Simulation summary

CaTaB4 (space group P6/mmm) | r²SCAN | quadrupole coupling size (Ta) 367 MHz | highest NQR line (Ta) 78.7 MHz | field gradient Vzz (B) 0.39 ×10²¹ V/m² | field gradient's asymmetry (B) 0.00 | quadrupole coupling size (B) 0.385 MHz | highest NQR line (B) 0.193 MHz
TiAuIn (space group P63/mmc) | r²SCAN | quadrupole coupling size (In) 306 MHz | highest NQR line (In) 51.1 MHz
Na2LiCdF6 (space group P21/c) | r²SCAN | quadrupole coupling size (Li) 0.166 MHz | highest NQR line (Li) 0.088 MHz | field gradient Vzz (Cd) -8.48 ×10²¹ V/m² | field gradient's asymmetry (Cd) 0.45
ordered Ba0.5Ca0.5P2O6 (space group P21/c) | r²SCAN | quadrupole coupling size (Ca) 2.27 MHz | highest NQR line (Ca) 0.455 MHz
PtC10N2H10Cl2 (space group P-1) | r2SCAN+rVV10 | quadrupole coupling size (Cl) 41.0 MHz | highest NQR line (Cl) 20.5 MHz
EuHfGe2O7 (space group C2) | r²SCAN | quadrupole coupling size (Hf) 1309 MHz | highest NQR line (Hf) 279 MHz | field gradient Vzz (Ge) 5.96 ×10²¹ V/m² | field gradient's asymmetry (Ge) 0.84 | quadrupole coupling size (Ge) 28.3 MHz | highest NQR line (Ge) 4.43 MHz
beta-Mn-type Mo3Re2C | r²SCAN | quadrupole coupling size (Re) 369 MHz | highest NQR line (Re) 111 MHz | field gradient Vzz (C) -0.96 ×10²¹ V/m² | field gradient's asymmetry (C) 0.00
BaCuScTeS2 (space group Cmcm) | r2SCAN+rVV10 | quadrupole coupling size (Cu) 12.7 MHz | highest NQR line (Cu) 6.67 MHz | field gradient Vzz (Sc) 1.21 ×10²¹ V/m² | field gradient's asymmetry (Sc) 0.89 | quadrupole coupling size (Sc) 6.41 MHz | highest NQR line (Sc) 1.26 MHz
Zr2TiRh2In3 (space group Amm2) | r²SCAN | quadrupole coupling size (Ti) 20.4 MHz | highest NQR line (Ti) 4.32 MHz | field gradient Vzz (Rh) 9.83 ×10²¹ V/m² | field gradient's asymmetry (Rh) 0.15
KHgNbBr6 (space group P-31c) | r2SCAN+rVV10 | quadrupole coupling size (Nb) 11.7 MHz | highest NQR line (Nb) 1.95 MHz | field gradient Vzz (Br) 18.2 ×10²¹ V/m² | field gradient's asymmetry (Br) 0.16 | quadrupole coupling size (Br) 136 MHz | highest NQR line (Br) 68.4 MHz
Hf4AlGe (space group I422) | r²SCAN | quadrupole coupling size (Al) 11.7 MHz | highest NQR line (Al) 3.52 MHz | field gradient Vzz (Ge) 4.78 ×10²¹ V/m² | field gradient's asymmetry (Ge) 0.00 | quadrupole coupling size (Ge) 22.7 MHz | highest NQR line (Ge) 3.78 MHz
SrLaI5 (space group P21/m) | r2SCAN+rVV10 | quadrupole coupling size (La) 24.7 MHz | highest NQR line (La) 5.03 MHz
La2NiRhO6 (space group P21/c) | r2SCAN+U | quadrupole coupling size (Ni) 5.33 MHz | highest NQR line (Ni) 3.03 MHz | field gradient Vzz (Rh) -16.9 ×10²¹ V/m² | field gradient's asymmetry (Rh) 0.11
KCaPu2Br8 (space group P2/m) | r2SCAN+U | quadrupole coupling size (Ca) 1.87 MHz | highest NQR line (Ca) 0.400 MHz
ScCuP2 (space group P4/nmm) | r²SCAN | quadrupole coupling size (Cu) 7.11 MHz | highest NQR line (Cu) 3.55 MHz
CsAg3HfS4 (space group P-43m) | r2SCAN+rVV10 | quadrupole coupling size (S) 11.3 MHz | highest NQR line (S) 5.67 MHz
La6CoGa2 (space group P-62m) | r²SCAN | quadrupole coupling size (Ga) 27.3 MHz | highest NQR line (Ga) 13.6 MHz
Na2BeB2O5 (space group C2/c) | r²SCAN | quadrupole coupling size (Be) 0.137 MHz | highest NQR line (Be) 0.079 MHz | field gradient Vzz (B) 2.67 ×10²¹ V/m² | field gradient's asymmetry (B) 0.40 | quadrupole coupling size (B) 2.62 MHz | highest NQR line (B) 1.34 MHz
RbAg3GeS4 (space group P21/m) | r2SCAN+rVV10 | quadrupole coupling size (Ge) 19.6 MHz | highest NQR line (Ge) 3.03 MHz
MgNiP (space group Pnma) | r²SCAN | quadrupole coupling size (Ni) 12.7 MHz | highest NQR line (Ni) 6.41 MHz | field gradient Vzz (P) 0.69 ×10²¹ V/m² | field gradient's asymmetry (P) 0.30
Cs2CaCdBi2 (space group P-4m2) | r2SCAN+rVV10 | quadrupole coupling size (Bi) 597 MHz | highest NQR line (Bi) 95.8 MHz
Sr2InIO6 (space group C2/m) | r²SCAN | quadrupole coupling size (In) 29.1 MHz | highest NQR line (In) 4.86 MHz | field gradient Vzz (I) 2.06 ×10²¹ V/m² | field gradient's asymmetry (I) 0.64 | quadrupole coupling size (I) 34.3 MHz | highest NQR line (I) 9.61 MHz
NbNiGe (space group I4/mmm) | r²SCAN | quadrupole coupling size (Ni) 10.6 MHz | highest NQR line (Ni) 5.52 MHz | field gradient Vzz (Ge) 1.35 ×10²¹ V/m² | field gradient's asymmetry (Ge) 0.00 | quadrupole coupling size (Ge) 6.38 MHz | highest NQR line (Ge) 1.06 MHz
Li2S2 (space group P42/mnm) | r²SCAN | quadrupole coupling size (S) 47.5 MHz | highest NQR line (S) 23.8 MHz
Ca2ThH8 (space group Immm) | r²SCAN | quadrupole coupling size (Th) 950 MHz | highest NQR line (Th) 285 MHz
TiH2I3 (space group P63/mmc) | r2SCAN+U+rVV10 | quadrupole coupling size (H) 0.225 MHz | highest NQR line (H) 0.169 MHz | field gradient Vzz (I) -26.0 ×10²¹ V/m² | field gradient's asymmetry (I) 0.45 | quadrupole coupling size (I) 433 MHz | highest NQR line (I) 125 MHz
BaCoGe2 (space group Cmcm) | r²SCAN | quadrupole coupling size (Co) 15.0 MHz | highest NQR line (Co) 3.11 MHz
ZrMn2Ge2 (space group I4/mmm) | r²SCAN | quadrupole coupling size (Mn) 25.5 MHz | highest NQR line (Mn) 7.65 MHz | field gradient Vzz (Ge) 4.47 ×10²¹ V/m² | field gradient's asymmetry (Ge) 0.00 | quadrupole coupling size (Ge) 21.2 MHz | highest NQR line (Ge) 3.53 MHz
Hf4MnCuP2 (space group Pm) | r²SCAN | quadrupole coupling size (Cu) 19.9 MHz | highest NQR line (Cu) 11.3 MHz
K5CoO2S (space group P4/mmm) | r2SCAN+rVV10 | quadrupole coupling size (O) 0.574 MHz | highest NQR line (O) 0.172 MHz | field gradient Vzz (S) -0.70 ×10²¹ V/m² | field gradient's asymmetry (S) 0.00 | quadrupole coupling size (S) 1.17 MHz | highest NQR line (S) 0.583 MHz
LaCu3S3 (space group R-3) | r²SCAN | quadrupole coupling size (Cu) 9.72 MHz | highest NQR line (Cu) 4.87 MHz | field gradient Vzz (S) 1.18 ×10²¹ V/m² | field gradient's asymmetry (S) 0.65 | quadrupole coupling size (S) 1.99 MHz | highest NQR line (S) 1.06 MHz
Ba2CaF8 (space group Cm) | r²SCAN | quadrupole coupling size (Ca) 2.42 MHz | highest NQR line (Ca) 0.497 MHz